DFT results

Crystal & System & Method & Remark & Result \\
\hline
reaction Ru(C2H5)Cp(CO)2* → Ru(C2H5)(CO)2* + (Cp)* on Ru(10-15) precovered with 8.9 O per nm² & in-plane cell area 1.69 nm² & optB88-vdW//rev-vdW-DF2 & the same calculation in rev-vdW-DF2 missed its lab check on clean surfaces' barriers; the layer has a lower arrangement that the search missed; the layer rearranges into a higher form than its reference, and a lower one may exist; the search may have missed a lower arrangement of the layer; DFT didn't follow the whole path & energy of the transition state relative to the gas-phase reactant -0.25 eV \\
reaction Rh(EtCp)(cod)* → Rh(cyclo[C(CHCH3)CHCHCHCH])(cod)* + H* on Rh(111) precovered with 5.7 NH per nm² & 1.57 nm² cell, cod: 1,5-cyclooctadiene & r²SCAN+rVV10//rev-vdW-DF2 & the same calculation in rev-vdW-DF2 missed its lab check on clean surfaces' barriers; any barrier to entering the layer is left out; the slab's lower magnetic state isn't used & energy of the transition state relative to the gas-phase reactant -0.27 eV \\
MoO$_2$I$_2$* → MoOI$_2$* + O* on Mo(110) precovered with 10.7 NH/nm² & in-plane cell area 1.12 nm² & r²SCAN+rVV10//rev-vdW-DF2 & the same calculation in rev-vdW-DF2 missed its lab check on clean surfaces' barriers; the saddle has no imaginary mode on a rigid slab; the layer rearranges into a higher form than its reference, and a lower one may exist & energy of the transition state relative to the gas-phase reactant -3.15 eV; energy of the transition state less that on the clean surface, both relative to the gas 3.40 eV \\